DFT results

| crystal | case | functional | remark | result |
|---|---|---|---|---|
| H_i defect in amorphous In-Ga-Mg oxide, cation ratio In:Ga:Mg = 1:1:1 | average over samples | HSE06 (relaxed in HSE06) + transition-state theory with r²SCAN prefactors | a learned potential made the glass; the activation energy is too high, to judge by measurements on In-Ga-Zn oxides | log10 defect diffusivity (cm²/s), 100 °C, E$_F$ at conduction band minimum, trapping at q = -1 -20.2; log10 defect diffusivity (cm²/s), 200 °C, E$_F$ at conduction band minimum, trapping at q = -1 -16.1; log10 defect diffusivity (cm²/s), 300 °C, E$_F$ at conduction band minimum, trapping at q = -1 -13.5; log10 defect diffusivity (cm²/s), 400 °C, E$_F$ at conduction band minimum, trapping at q = -1 -11.6 |
| H_i defect in amorphous In-Si-Zn oxide, cation ratio In:Si:Zn = 3:1:2 | simulation cell of 145 atoms, sample ID 3 | r²SCAN + transition-state theory | a learned potential made the glass; the activation energy is too high, to judge by measurements on In-Ga-Zn oxides | log D (base 10, D in cm²/s) for the +1 charge state at 100 °C -17.7; log D (base 10, D in cm²/s) for the +1 charge state at 200 °C -14.3; log D (base 10, D in cm²/s) for the +1 charge state at 300 °C -12.1; log D (base 10, D in cm²/s) for the +1 charge state at 400 °C -10.5 |
| an O vacancy in amorphous InGaZnO4 (cooled at 270 K/ps) | 168-atom sample no. 8 | HSE06 + transition-state theory with r²SCAN prefactors | a learned potential made the glass; not checked against measurements; corrected for the glass's own relaxation | log D (base 10, D in cm²/s) for the +2 charge state at 100 °C -17.2; log D (base 10, D in cm²/s) for the +2 charge state at 200 °C -13.9; log D (base 10, D in cm²/s) for the +2 charge state at 300 °C -11.8; log D (base 10, D in cm²/s) for the +2 charge state at 400 °C -10.4 |
| H_i defect in amorphous In-Ga-Zn oxide, cation ratio In:Ga:Zn = 10:1:1 | simulation cell of 177 atoms, sample ID 4 | HSE06 + transition-state theory with r²SCAN prefactors | a learned potential made the glass; the activation energy is too high, to judge by measurements | log D (base 10, D in cm²/s) for the +1 charge state at 100 °C -20.9; log D (base 10, D in cm²/s) for the +1 charge state at 200 °C -17.0; log D (base 10, D in cm²/s) for the +1 charge state at 300 °C -14.4 |